Computed values

HISS + one-dimensional multiphonon theory with HSE06 coupling run on 3C-SiC in F-43m, Rh on Si's site, net spin 0 μB at charge +1 and 1 μB at charge 0 (remark: the carrier changes its orbital on the way; other routes probably dominate; such values missed their lab check badly, and real capture can be far faster) finished: direct nonradiative multiphonon hole capture cross section at T = 300 K, initial charge state 0 = 2.1e-24 cm²
r²SCAN+rVV10 run on zinc blende ZnO with Ti on 4.17% of the cation sites and compensating vacancies on 4.17% of the cation sites, stress-free, one quasi-random Zn44Ti2O48 cell (remark: not checked against measurements) finished: energy difference from the wurtzite phase, E − E_wurtzite = 19.7 meV per formula unit
PBEsol run on Ni substituting for Sc at the Σ3 (112)[1-10] symmetric tilt grain boundary in L1_2 Al3Sc, solute coverage of one atom per 1.64 nm² (remark: not checked against measurements) finished: ΔE_seg for the lowest-energy segregation site, bulk Al3Sc substitutional reference (negative = attractive) = -1.06 eV
r²SCAN with semicore states run on amorphous oxide of In and Ga in the atomic ratio 1:1, O atom (bonded to 2 In and 1 Ga at 1.80 to 2.10 Å), no defects, quench #6 (remark: such values missed their lab check; a learned potential made the glass) finished: ¹⁷O quadrupolar coupling constant C_Q = 3.75 MHz
r²SCAN+rVV10 on rescaled r²SCAN geometries run on TaN in P-6m2, Cl diffusing interstitially, at the energy minimum Cl displaces one N atom and sits on its lattice site (remark: not checked against measurements; the small cell strains the interstitial, raising its energy; the small cell strains the saddle, raising its energy; a lower path may have been missed; reaching this path from the most stable site may cost more) finished: activation barrier for 3D migration neglecting zero-point vibrational energy = 4.59 eV, ZPE-corrected 3D migration barrier (ZPE from r2SCAN) = 4.57 eV
DD-PBE0 on HSE06 geometries run on monoclinic ZrO2 in P21/c, Pd-for-Zr substitution (Pd_Zr), charge +2, spin 1, about C1 symmetry, nucleus: Zr with 7 O at 2.03 to 2.33 Å, 2.33 Å from the atom with the most spin (remark: hardly checked against measurements for such a metal; a lower, rearranged state exists; the isotropic part lacks core polarization) finished: ⁹¹Zr anisotropic hyperfine coupling constant b (A∥ = a + 2b) = -0.43 MHz
DD-PBE0 on HSE06 geometries run on polar orthorhombic HfO2 in Pca21, W-for-Hf substitution (W_Hf), 0 charge state, S = 1, near-C1 symmetry (remark: the electron may be partly the host's own) finished: combined contribution of all hafnium atoms to the net spin magnetisation = 0.07 electrons, combined contribution of all oxygen atoms to the net spin magnetisation = 0.42 electrons, combined contribution of all tungsten atoms to the net spin magnetisation = 1.52 electrons
r²SCAN+rVV10 run on α-cristobalite SiO2(101) with 4.9 single silanols per nm², band of the O-H stretch of OH bonded to Ru and Si (one mode per cell) at the reacting site after the step O-Ru(C5H5)* + H2O → O-Ru(OH)* + CpH (earlier: RuCp2 binds at O-H and loses Cp as CpH), 1.6 nm² cell (remark: such values missed their lab check in r2SCAN+rVV10; the product may have lower forms) finished: harm. freq. = 3691 1/cm, Morse estimate of the anharmonic vibrational wave number = 3495 1/cm, harmonic freq. (deuterated, H → D) = 2688 1/cm
PBEsol run on ZrO2 + 6.25 at.% La (cation basis), orthorhombic Pbca, antipolar, with 1.56% of O sites empty to balance the dopant charge, coherent with the (111) plane of the polar phase at +2% biaxial strain, in its own most stable orientation, one SQS supercell (Zr30La2O63) (remark: not checked against measurements) finished: smallest pseudocubic lattice constant = 5.099 angstrom, median of the three pseudocubic lattice parameters = 5.147 angstrom, longest pseudocubic lattice parameter = 5.312 angstrom
HSE06 on r²SCAN geometries run on amorphous In-Ga-Zn oxide (In:Ga:Zn = 3:1:1), O atom (bonded to 3 In and 1 Zn; 2.87 Å from the defect) at an O vacancy (charge +2; the missing O was bonded to 2 In, 1 Ga and 1 Zn; nearest metals Zn at 2.3 Å, In at 2.5 Å, In at 2.7 Å, Ga at 2.9 Å and In at 3.1 Å) (remark: such values missed their lab check; a learned potential made the glass) finished: ¹⁷O quadrupolar coupling constant C_Q = 1.62 MHz
LC-ωPBE-D3(BJ)/SMD//B3LYP-D4 run on aqueous cleavage of the Si-O bond of Si(OH)3-OC(O)CH3 (a cluster model of deposited SiO2) by acid hydrolysis with H3O⁺, 3 added explicit waters, c(etchant) = 1 mol/L, along the associative path (remark: this method missed its lab check; probably too high, as the hydronium must stay beside the bond) finished: activation free energy at 25 °C (largest rise from the reactants or any earlier minimum) = 65.6 kJ/mol, log10 of the Eyring rate constant per bond (s⁻¹) at 25 °C and 1 M etchant = 1.3
optB86b-vdW on r²SCAN geometries run on ZrSi2 in Cmcm, Rh interstitial defect (Rh_i) (remark: not checked against measurements) finished: E_sol(Rh) vs. bulk Rh = -1.06 eV
r2SCAN run on In-on-P substitution close to the interface of a pseudomorphic In0.5Ga0.5As layer on InP(001), 2.1 Å into the InP from interface 1, at a site bonded to 4 In, Fermi level at the VBM of In0.5Ga0.5As, against tetragonal In and black P (remark: one site in one model; not checked against measurements) finished: defect formation energy E_f for q = +2 = 3.00 eV, defect formation energy E_f for q = +1 = 2.73 eV, defect formation energy E_f for q = 0 = 2.72 eV, defect formation energy E_f for q = -1 = 3.00 eV, defect formation energy E_f for q = -2 = 3.70 eV
rev-vdW-DF2//r²SCAN+rVV10 run on initially unpassivated silicon (111), 2×2 adatom model with rest atoms, after adsorbing 15.6 fluorine atoms per nm², surface area of 1.53 nm² per cell (remark: a rebuilt layer, which a real surface needn't reach; r2SCAN+rVV10 missed its lab check on level shifts) finished: ΔE_vac vs. the unmodified surface (referenced to the potential deep in the slab) = 1.24 eV
HSE06 on r²SCAN geometries run on amorphous multicomponent oxide with In, Ga and Zn cations in a mole ratio of 1:2:1, O atom (bonded to 2 Ga and 1 Zn; 3.51 Å from the defect) at interstitial H (charge -1; as H on metal; nearest metals In at 1.7 Å, Ga at 1.8 Å, Ga at 2.5 Å, Zn at 3.1 Å and Ga at 3.4 Å) (remark: such values missed their lab check; a learned potential made the glass; usually not the lowest form at this charge; includes a lasting rearrangement of the glass) finished: ¹⁷O quadrupolar coupling constant C_Q = 6.29 MHz
r2SCAN run on Mo in Im-3m, Ti_Mo–Cl_Mo defect pair, supercell of 108 sites, pair distance 2.60 Å, ideal sites 3.15 Å apart, 4 shared host neighbours finished: change in relaxation volume upon pair formation = 0.8 Å^3, largest shift in position of any host atom = 0.05 angstrom, partial charge on titanium from Bader analysis = 1.18 e, shortest Ti-Mo interatomic distance = 2.72 angstrom, displacement of Ti from the ideal lattice site = 0.04 angstrom, partial charge on chlorine from Bader analysis = -0.83 e
HSE06 run on sinoite (Si2N2O), pair made of N on the O site and a B-for-Si substitution (N_O–B_Si), charge-state-specific ground-state geometry (remark: the supercell may bias an open shell's anisotropy; not checked against measurements) finished: Fermi level above E_V at which the stable charge state changes between 0 and -1, for a hydrostatic volume change of -1.5% = 1.867 eV, Fermi level above E_V at which the stable charge state changes between 0 and -1, for a hydrostatic volume change of +1.5% = 1.816 eV, CTL (0/-1) referenced to the valence band edge, -2% in-plane biaxial strain on (001) = 1.967 eV, CTL (0/-1) referenced to the valence band edge, +2% in-plane biaxial strain on (001) = 1.805 eV, Fermi level above E_V at which the stable charge state changes between 0 and -1, at -1% strain under uniaxial stress along [100] = 1.873 eV, Fermi level above E_V at which the stable charge state changes between 0 and -1, at +1% strain under uniaxial stress along [100] = 1.803 eV
optB86b-vdW on r²SCAN geometries run on NbSi2 in P6222, Ge interstitial defect (Ge_i) (remark: not checked against measurements; it pushes an atom of Si off its site) finished: E_sol(Ge) vs. bulk Ge = 3.54 eV
DD-PBE0 on HSE06 geometries run on sapphire (Al2O3), pair made of a N-for-O substitution and a Ca-for-Al substitution (N_O–Ca_Al), charge -1, spin 1/2, about C1 symmetry, nucleus: Ca with 5 O at 2.07 to 2.29 Å and 1 N at 2.31 Å, part of the defect, 2.31 Å from the atom with the most spin (remark: the isotropic part lacks core polarization) finished: isotropic ⁴³Ca hyperfine coupling a = -17.4 MHz, anisotropic ⁴³Ca hyperfine constant b (A∥ = a + 2b) = -4.39 MHz
LAK on r²SCAN geometries run on amorphous oxide of In and Ga in the atomic ratio 3:1, H atom (of a hydroxyl; nearest O at 0.984 and 2.61 Å; its O has Ga at 1.95 Å (which has 6 O), In at 2.18 Å (6 O); H at 1.48 Å) at two interstitial H from a split H2 (charge 0; as one H on metal and a hydroxyl; the metals nearest to either H are In at 1.9 Å, In at 2.4 Å, Ga at 2.4 Å, In at 2.5 Å and In at 2.9 Å) (remark: such values missed their lab check, which had only other elements; a learned potential made the glass) finished: C_Q (e²qQ/h) of ²H = 0.236 MHz, asymmetry parameter of the nuclear quadrupole interaction = 0.12
PBEsol ΔSCF on r²SCAN geometries run on monoclinic HfO2(001) film with Ti3AlC(001) top and bottom electrodes, added N atom (bonded to 6 Ti at 2.00 to 2.08 Å; 2.1 Å into the electrode from the electrode's outer plane) at N on C's site (2.1 Å into the electrode from the electrode's outer plane) in a stack (remark: atoms' shifts narrowly missed their lab check; one small model of the interface; the stack's own moments are left out) finished: N 1s BE (vs. E_F, calibrated to one measured line) = 397.50 eV
r2SCAN run on interstitial H near the interface of amorphous La2O3 on amorphous SiO2, 1.6 Å into the amorphous La2O3 from interface 2, bonded to 1 La + 1 O at charge +1, bonded to 3 La at charge -1 (remark: one site in one model; shallow levels aren't counted) finished: thermodynamically stable charge state with E_F at the valence band maximum of amorphous La2O3 = 1 e, equilibrium defect charge in the n-type limit, E_F = E_C of amorphous La2O3 = -1 e
optB88-vdW//rev-vdW-DF2 run on Hf(cyclo[CCHCHCHCH])Cp adsorbed on Si-terminated HfSi(210) (axes b < c < a) (remark: the same calculation in rev-vdW-DF2 missed its lab check) finished: formation energy referenced to solid Hf and gas-phase CH4 and H2 = 8.78 eV
r²SCAN+rVV10//rev-vdW-DF2 run on the reaction Ni(acac)2* → Ni(CH3C(O)CHC(CH2)O)(acac)* + H* on Ni/Si-terminated NiSi(010) (axes b < a < c), acac: acetylacetonate (remark: the same calculation in rev-vdW-DF2 missed its lab check; the barrier may be far too high, as the path may not begin at the reactant's lowest pose) finished: barrier height from the adsorbed reactant to the transition state = 1.11 eV, apparent activation energy relative to the gas-phase reactant = -3.03 eV
r2SCAN run on beta-Si3N4 in P63/m, pair made of a Mg-for-Si substitution and a C-for-N substitution (Mg_Si–C_N), charge-state-specific ground-state geometry (remark: not checked against measurements) finished: (0/-1) acceptor level above the valence band = 1.06 eV, pressure coefficient of the (0/-1) charge transition level with respect to the valence band edge = 2 meV/GPa, pressure derivative of the (0/-1) level depth below the conduction-band minimum = 13 meV/GPa
HSE06 on r²SCAN+rVV10 geometries run on 2H-WSe2 (P63/mmc) with Te on 2.08% of the Se sites (6.7×10²⁰ cm⁻³), bulk layered crystal, periodic array of neutral dopants, at the undoped r2SCAN+rVV10 lattice, no spin-orbit coupling (remark: not checked against measurements) finished: energy of the conduction-band valley at fractional position 0.25 along the K→H line relative to the conduction-band minimum, undoped host = 0.256 eV, doping-induced change in the separation from the CB minimum of the conduction valley at 0.25 of the way from K to H = 0.030 eV, depth of the valence valley at K below the valence band edge in the undoped host = 0.190 eV, change on doping in the depth of the valence valley at K below the valence band edge = -0.009 eV
r²SCAN+rVV10 run on shorted capacitor of monoclinic (P21/c) Hf0.5Zr0.5O2 (001) between RuAl(110) electrodes, 8 cation planes thick, ordered alloy, clamped to the polar phase's lattice, twofold axis a along the polar phase's long axis, CsCl-type RuAl strained to fit the film, abrupt single-domain model, at the narrower of its two interfaces (remark: not checked against measurements) finished: surface density of contacts between the film's O and the electrode's Al = 5.0 per nm², shortest contact distance between film O and electrode Al atoms = 1.81 angstrom, average O(film)–Al(electrode) bond length = 1.87 angstrom, surface density of contacts between the film's O and the electrode's Ru = 7.6 per nm², shortest contact distance between film O and electrode Ru atoms = 2.17 angstrom, average O(film)–Ru(electrode) bond length = 2.25 angstrom
HISS run on Zn-on-Al substitutional defect near the amorphous Al2O3/amorphous In3GaZn2O8 heterointerface, a-Al2O3 side, 1.2 Å from interface 2, site with 4 O nearest neighbors (remark: one site in one model; involves a charge at which the stack's own anions bond to each other; the same calculation in HSE06 missed its lab check) finished: U_eff (q = 0) = -0.36 eV
r²SCAN-D4/SMD//B3LYP-D4 with no outer waters run on ligand substitution reaction [Ru(C3H4N2)2(H2O)4]³⁺ + C3H4N2 → [Ru(C3H4N2)3(H2O)3]³⁺ + H2O in water, ligand, in any protonation state: imidazole (remark: the same calculation in ωB97M-V/SMD missed its lab check; the method's mean absolute error on like measurements is 10.1 log units) finished: log₁₀ K_bind (25 °C) = 10.7
r²SCAN on HSE06 geometries run on beta-Ga2O3 in C2/m, Pt on Ga's site, charge 0, spin 1/2, on the Ga site with 6 O at a mean 2.00 Å, about C1 symmetry, nucleus: O with 3 Ga at 1.89 to 2.11 Å and 1 Pt at 2.06 Å, 2.06 Å from the atom with the most spin finished: e²qQ/h for ¹⁷O = -3.28 MHz, atomic spin population (Voronoi partitioning) = 0.013 electrons
r2SCAN run on amorphous oxide of Ga and Zn in the atomic ratio 2:1, O atom (bonded to 2 Ga and 1 Zn; to 2 Ga and 2 Zn without the defect; 2.83 Å from the defect) at an O vacancy (charge 0; the missing O was bonded to 2 Ga and 2 Zn; nearest metals Zn at 2.1 Å, Ga at 2.2 Å, Ga at 2.2 Å, Zn at 2.3 Å and Ga at 3.5 Å) (remark: such values missed their lab check; a learned potential made the glass) finished: ¹⁷O quadrupolar coupling constant C_Q = 4.41 MHz, asymmetry parameter of the nuclear quadrupole interaction = 0.46
HSE06 run on wurtzite GaN, Ru-for-Ga substitution (Ru_Ga), charge 0, spin 1/2, about Cs symmetry, nucleus: Ru with 4 N at 2.00 to 2.04 Å, part of the defect and with the most spin (remark: not checked against measurements) finished: ¹⁰¹Ru NQCC (eQV_zz/h) = -166 MHz, nuclear quadrupole coupling asymmetry η = 0.71